Computed values

Q: What does HSE06 on r2SCAN+rVV10 geometries give for zinc blende AlN co-doped with 4.17% Ga and 4.17% Gd on the cation sites (zero stress, one Al44Ga2Gd2N48 special quasirandom structure (SQS)) (remark: this method missed its lab check; 4f levels left out)?
A: The calculated bandgap energy (counting any defect levels) is 4.30 eV.

Q: What does optB88-vdW//rev-vdW-DF2 give for the elementary step Si3H8* → SiH3SiH2* + SiH3* on the Si-terminated tetragonal WSi2(112) slab bearing 9.6 CO species per nm² (lateral cell area: 1.24 nm²) (remark: the same calculation in rev-vdW-DF2 missed its lab check on clean surfaces' barriers; the layer has a lower arrangement that the search missed; the surface itself rearranges; counts from the reactant's rearranged layer; the search may have missed a lower arrangement of the layer; may include a further rebuilding of the surface; the layer is metastable; a lower path may have been missed; no saddle, and the path may rise further)?
A: The Ea,app along the proposed path (gas-phase reactant as reference) is 2.20 eV.

Task: estimate the r2SCAN+rVV10 result for vacancy-compensated Ba-doped Pca2₁ ZrO2, Ba on 6.25% of cation sites and vacancies on 3.12% of O sites (εxx = εyy = +2% referred to the polar phase's (001) plane, this phase's own lowest-energy orientation, one SQS realization, Zr30Ba2O62).
Answer: volume per cation 35.05 Å^3 and σin-plane, mean (+ tensile, − compressive) 3.6 GPa

Q: What does HSE06 hybrid DFT give for Al on Ge's site next to In on Ge's site in diamond-cubic Ge [Fd-3m] (net spin 1 μB at charge -1 and 0 μB at charge -2) (remark: the pair isn't bound at some charges)?
A: The generalised configuration coordinate offset ΔQ between the -1 and -2 charge states is 2.34 amu^½ Å and the largest atomic displacement between the -1 and -2 charge states is 0.11 angstrom.

Task: estimate the r2SCAN+rVV10 result for the reaction AsH2C(CH3)3(g) → AsHC(CH3)3* + H* (dissociative adsorption) at two atoms of one trimer (bare As and bare As) on clean GaAs(111)B-(2×2) surface (lateral cell area of 1.66 nm²).
Answer: ΔZPE‡ (transition state minus adsorbed state) -0.09 eV, zero-point vibrational energy (ZPVE) correction to the TS energy, relative to the separated reactants -0.08 eV, change in zero-point energy on adsorption, before reaction 0.00 eV and zero-point vibrational contribution to the energy of reaction, with the separated reactants as the zero of energy and the product as the final state -0.01 eV

Q: What does r2SCAN+rVV10 on r2SCAN geometries give for one impact of a neutral 25 eV Ar atom on α-cristobalite SiO2(101) with 4.9 Si-H per nm² (incident along the normal, aimed at a point 0.1 Å from the highest Si atom, on a line that passes 0.68 Å from H 1.3 Å above the top and 0.10 Å from Si at the top, slab at 0 K, at the moment of the greatest force on the projectile) (remark: not checked against measurements; one trajectory, not a mean)?
A: The E_pot relative to the resting slab plus the isolated projectile is 13.39 eV.

Task: estimate the optB88-vdW on rev-vdW-DF2 geometries result for an ordered monolayer of the alkyne C10H18 (R-C≡CH → RCC* + ½ H2, R = octyl) on bare Ni(111) (remark: this kind of calculation missed its lab check).
Answer: grafting density giving the lowest per-molecule energy (of 3.85, 4.81 and 5.5) 3.85 molecules/nm²

Q: What does RPBE on r2SCAN geometries give for an extra La atom in amorphous Hf41Si11N48 (relaxed from the largest voids, mean over sites) (remark: not checked against measurements; a learned potential made the glass)?
A: The solution energy referenced to bulk La is -0.06 eV.

Q: What does r2SCAN meta-GGA give for V_O with added H near the a-ZrO2/a-Al2O3 interface (in the amorphous ZrO2, 0.6 Å away from interface 1) (remark: one site in one model; not checked against measurements)?
A: The binding energy versus interstitial H 5.8 Å into amorphous ZrO2, positive if bound, n-type limit with EF at the a-ZrO2 CBM is 0.04 eV.

Task: estimate the LAK on r2SCAN geometries result for an In atom (bonded to 6 O; 2.70 Å from the defect) at an O vacancy holding two H (charge +2; as one H on metal and a hydroxyl; the missing O was bonded to 2 In and 2 Zn; nearest metals In at 1.9 Å, Zn at 2.1 Å, Zn at 2.2 Å, Ga at 3.1 Å and In at 3.2 Å) in In-Ga-Zn oxide (amorphous, 1:1:4 metal atomic ratio) (remark: such values missed their lab check, which had only other elements; a learned potential made the glass; the sign means little, as η is near 1).
Answer: ¹¹⁵In NQCC (C_Q) 225 MHz

Task: estimate the LC-ωPBE-D3(BJ)/SMD//B3LYP-D4 result for aqueous-phase Si–Cl cleavage through HF attack on a Si(SiH3)3–Cl cluster representing silicon after halogen etching (1 extra explicit H2O, 1 M etchant, associative mechanism) (remark: this method missed its lab check; no saddle was found, so a constrained structure stands in for it; in ωB97M-V/SMD it lies below a neighboring minimum, so is no barrier from that side).
Answer: Gibbs free energy of TS2 (Si–Cl bond cleavage) relative to the separated reactants at 25 °C 49.1 kJ/mol

Task: estimate the r2SCAN + T-matrix and Boltzmann transport result for W at an interstitial site in boron nitride (BN) [F-43m] (electrically neutral) (remark: this method missed its lab check).
Answer: defect concentration nd that lowers κL by 10% at 300 K 9.3e+17 per cm³ and defect concentration nd that lowers κL by 50% at 300 K 1.4e+19 per cm³

Q: What does PBEsol ΔSCF on r2SCAN+rVV10 geometries give for a Si atom (in Cl3Si; bonded to 3 Cl, and to 2 Ru of the surface) of the adsorbed product of the step Si2Cl6 → SiCl3* + SiCl3* (SiCl3 = trichlorosilyl) on Ru(0001), with a quarter layer of O in hcp hollows (2×2) (coverage 0.99 per nm²) (remark: its lab check passed, but had no case like this; the product may have lower forms)?
A: The EB(Si 2p3/2) (EF = 0, calibrated to one experimental line) is 101.58 eV.

Task: estimate the RPBE-D3//r2SCAN+rVV10 result for W(NtBu)2(NMe2)2 adsorbed on bare AlN(10-10) (coverage 0.59 per nm², intact) (remark: not checked against measurements; at best metastable, as a reacted form is lower in r2SCAN+rVV10).
Answer: ΔE_ads (negative means binding) -4.40 eV

Q: What does r2SCAN+rVV10 give for initially bare Ir(100), after adsorbing 20.4 O per nm² (1.18 nm² cell) (remark: a rebuilt layer, which a real surface needn't reach; r2SCAN+rVV10's magnetism here may be an artefact; this coverage is unstable against its neighbours, or a lower structure was missed)?
A: The mean Bader charge of lifted surface Ir bonded to 6 O from the added atoms, before modification is -0.06 e, the mean net Bader charge after modification, lifted surface Ir atoms bonded to 6 added O atoms is 1.85 e, the Ir–Ir distance prior to modification, averaged over the intact back bonds of a lifted surface Ir that ends up bound to 6 added O is 2.711 angstrom and the avg. d(Ir–Ir) of intact backbonds after modification (lifted surface Ir bound to 6 added O) is 2.850 angstrom.

Q: What does DD-r2SCAN give for a substitutional Os impurity at the In site in cubic indium(III) phosphide [F-43m] (ground-state configuration in each charge state)?
A: The relaxation volume in charge state 0 is -16.3 Å^3, the lowest (most negative or least positive) strain derivative of the formation energy among defect orientations, (001) biaxial tension, q = 0 is 32 meV/%, the biaxial strain coefficient of the defect formation energy ((001) plane, tensile positive), highest value over all orientations, charge state 0 is 82 meV/%, the lowest slope of formation energy vs. tensile strain among defect orientations, uniaxial stress along [110], charge 0 is -11 meV/% and the highest slope of formation energy vs. tensile strain among defect orientations, uniaxial stress along [110], charge 0 is 43 meV/%.

Task: estimate the r2SCAN+rVV10 result for β-Si3N4(10-10) bearing 4.5 NH2 and 4.5 NH per nm², following the adsorption of 4.5 HF per nm² (A = 1.32 nm² per surface cell).
Answer: ⟨q_Bader⟩ before modification, surface N sites taking up 1 added H -1.57 e and mean Bader charge of surface N bonded to 1 added H, after modification -1.12 e

Task: estimate the HSE06 on r2SCAN+rVV10 geometries result for rock salt-type GaN:Mg,Ge (8.33% Mg, 8.33% Ge, relative to all cations) (zero stress, one Ga40Mg4Ge4N48 special quasirandom structure (SQS)) (remark: this method missed its lab check).
Answer: calculated bandgap energy (counting any defect levels) 2.04 eV

Task: estimate the HSE06 on r2SCAN geometries result for an In atom (bonded to 7 O; to 6 O without the defect; 3.60 Å from the defect) at interstitial H (charge -1; as a hydroxyl; nearest metals In at 2.4 Å, Ga at 2.6 Å, In at 2.8 Å, Ga at 3.1 Å and Ga at 3.3 Å) in amorphous In-Ga oxide (In:Ga = 1:1) (remark: such values missed their lab check, which had only other elements; a learned potential made the glass; metals trap two of the electrons, and in HSE06 such forms are almost never as stable as charge +1).
Answer: ¹¹⁵In NQCC (C_Q) 207 MHz

Q: What does PBE0-D3(BJ)//ωB97X-D3(BJ) give for the product complex of the gas-phase protolysis RuOF4 + (CH3)2NNH2 → RuO(CH3N(CH3)NH)F3 + HF (calculated as a singlet) (remark: not checked against measurements)?
A: The 298 K enthalpy referenced to the isolated reactants is -143.2 kJ/mol.

Task: estimate the ωB97M-V/SMD//B3LYP-D4 result for TS3 (aq.) of Si-N hydrolysis in cluster SiF3-N(CH3)SiH3 modelling SiCN under acid, H3O⁺ (3 further explicit waters, etchant at 1 mol/L, associative path; at this point: H transfer).
Answer: WBI(Si–N_leaving) 0.47, IAO atomic charge at the Si centre 2.02 e and IAO partial charge of the leaving nitrogen atom -0.78 e

Task: estimate the RPBE//rev-vdW-DF2 result for H loss from Ta(CH3)2* to give Ta(CH2)(CH3)* and H* on the N-terminated (10-11) facet of epsilon-TaN.
Answer: reaction barrier measured from the adsorbed reactant 0.59 eV

Q: What does transition-state theory on HSE06-D3(BJ)//r2SCAN+rVV10 give for the ligand transfer Cl* + Hacac → acac* + HCl, which hands acac to a top Ga atom (originally bonded to 3 N and 2 Cl) on GaN (0001) slab carrying 0.75 Cl per top Ga (A = 1.05 nm² per surface cell) (remark: r2SCAN+rVV10 missed its lab check on barriers; a higher saddle may lie on the way; other bonds change too; the polar slab has an unscreened field)?
A: The log10 of the rate constant (s⁻¹) from the adsorbed state at 150 °C is 2.0, the log10 of the rate constant (s⁻¹) from the adsorbed state at 250 °C is 3.9 and the log10 of the rate constant (s⁻¹) from the adsorbed state at 350 °C is 5.3.

Task: estimate the r2SCAN meta-GGA result for an oxygen vacancy with F added, close to the interface between Al2O3 and As-terminated GaAs(001) (1.8 Å from the upper As-terminated (001) face of GaAs, interface 1, into amorphous Al2O3) (remark: one site in one model; shallow levels aren't counted; includes a wider rearrangement of the stack; its depth differs with its charge).
Answer: equilibrium trap charge state with the Fermi level at Ev of GaAs 1 e and stable charge state for the Fermi level at the GaAs conduction band minimum -1 e